DFT results

## BaTeSe2 (Pm)
HSE06 results
theoretical band gap: 0.00 eV

## InGeTe3 (R-3), temperature: 900, bands: hse06, carriers: electrons, doping: 19
strained cells' stresses (r²SCAN+rVV10) results
longitudinal modulus, as AMSET was given it: 47 GPa

## La2Sn2O7 (Fd-3m)
Boltzmann equation in r²SCAN results
share of the lattice thermal conductivity that is tunnelling between modes at 300 K by the Boltzmann equation in r2SCAN: 6.00 %
ratio of the best direction's lattice thermal conductivity to the worst's at 300 K by the Boltzmann equation in r2SCAN: 1.00
lattice thermal conductivity in r2SCAN at 300 K in the worst direction: 7.44 W/(m K)
mean width of the phonons, as a share of their frequency, at 300 K by the Boltzmann equation in r2SCAN: 2.10 %
mean lattice thermal conductivity at 300 K by the Boltzmann equation in r2SCAN: 7.44 W/(m K)

## Y3GaS2 (C2/m)
HSE06 results
energy of formation: -1.67 eV/atom

## orthorhombic perovskite CaMnO3(010) surface
r²SCAN+U results
remark: may be polar
surface energy: 1.45 J/m2

## KCrV2O7(100) surface (P2/c)
r²SCAN+U results
surface energy: 0.28 J/m2

## Tc2Ge (I4/mmm)
linear response in r²SCAN results
electron-phonon coupling λ in r2SCAN: 0.57

## YAgTe2 (P-421m)
r²SCAN+rVV10 results
lattice thermal conductivity along a at 300 K by the Boltzmann equation in r2SCAN: 1.13 W/(m K)
lattice thermal conductivity along b at 300 K by the Boltzmann equation in r2SCAN: 1.13 W/(m K)
lattice thermal conductivity along c at 300 K by the Boltzmann equation in r2SCAN: 1.14 W/(m K)
free path beyond which half of the heat is carried at 300 K by the Boltzmann equation in r2SCAN: 21.1 nm
mean lattice thermal conductivity with one isotope of each element at 300 K by the Boltzmann equation in r2SCAN: 1.13 W/(m K)
share of the heat-carrying phonons' scattering that is by four-phonon collisions at 300 K by the Boltzmann equation in r2SCAN: 12.8 %